An O atom (neighbours Zn at 2.01 Å (which has 4 O), Zn at 2.01 Å (4 O), In at 2.15 Å (6 O), In at 2.24 Å (6 O); 2.38 Å from the defect) at an O vacancy (charge +2; the missing O was bonded to 2 In and 1 Zn; nearest metals In at 2.0 Å, In at 2.1 Å, Zn at 2.3 Å, Ga at 3.1 Å and Zn at 3.2 Å) in amorphous InGaZnO4 with a low mass density of 5.24 g cm⁻³ was studied in HSE06 ΔSCF on r²SCAN geometries (remark: not checked against measurements; a learned potential made the glass; includes a lasting rearrangement of the glass; without the cell's charged background, about 0.2 eV higher per unit of positive charge), where its O 1s chemical shift in binding energy, referenced to the average of all O sites in the defect-free film equals 0.35 eV.